Computed values

compound; space group; system; method; remark; result
MnP-type NiSi; Pnma; Hf_Ni center; PBEsol; not checked against measurements; "ΔE^f (hydrostatic, ΔV/V_0 = -1.5%) 252 meV; ΔE^f (hydrostatic, ΔV/V_0 = +1.5%) -245 meV; change in defect formation energy at -2% biaxial strain in the (001) plane 255 meV; change in defect formation energy at +2% biaxial strain in the (001) plane -311 meV; formation energy change ΔE_form (uniaxial stress ∥ [100], -1% strain) 50 meV; formation energy change ΔE_form (uniaxial stress ∥ [100], +1% strain) -50 meV"
the gas-phase reaction Ru(hfac)3 → Ru(hfac)2 + hfac; -; hfac: hexafluoroacetylacetonato; a collision-limit estimate on PBE0-D3(BJ); not checked against measurements; "common logarithm of an upper bound on the high-pressure-limit rate constant in s⁻¹ at 200 °C -14.0; common logarithm of an upper bound on the high-pressure-limit rate constant in s⁻¹ at 300 °C -7.7; common logarithm of an upper bound on the high-pressure-limit rate constant in s⁻¹ at 400 °C -3.3"
gaseous CFI; -; name: fluoroiodomethylene; ωB97X-D3(BJ); -; ZPE correction 0.133 eV
bare Ru(0001); -; etch step NF3(g) → F (on 2 Ru) + 2 F (each on 3 Ru) + N (on 1 Ru) (NF3 breaking its N-F bond), 1.01 nm² cell; r²SCAN+rVV10; not checked against measurements; "activation energy E_a, referenced to the adsorbed state 0.01 eV; relative energy of the transition state, with the separated reactants as zero -0.62 eV; reverse reaction barrier 6.74 eV; effective activation energy E_a,eff (largest uphill climb from any state to a later one) 0.01 eV"
rhombohedral BaTiO3; R3m; As on O's site; r2SCAN; -; "minimum As–O interatomic distance in charge state +5 1.91 Å; As off-site displacement, q = +5 0.68 Å; minimum As–O interatomic distance in charge state +3 1.82 Å; As off-site displacement, q = +3 0.91 Å; minimum As–Ti interatomic distance in charge state 0 2.32 Å; As off-site displacement, q = 0 0.08 Å"
MeOH adsorbed on bare bixbyite Y2O3(111); -; associative (non-dissociative) adsorption at 0.52 nm⁻²; ωB97M-V//r²SCAN+rVV10; at best metastable, as a reacted form is lower in r2SCAN+rVV10; electronic adsorption energy ΔE_ads, exothermic negative -1.09 eV
AlAs; F-43m; Sn on Al's site at the intrinsic stacking fault on (111), charge +1; r2SCAN; -; "Bader charge of Sn at the site nearest the fault plane 0.87 e; d_min(Sn–X) at the site nearest the fault plane, X = any neighboring atom 2.604 Å; Bader charge of Sn far from the fault 0.86 e; shortest interatomic distance to Sn at a site far from the fault 2.603 Å"
BaPt2Ga2; P21/c; r2SCAN structure, axes b < c < a; HSE06; -; resistivity-mean free path product ρλ in the constant-λ approximation (from the orientationally averaged conductivity) 33.8 ×10⁻¹⁶ Ω m²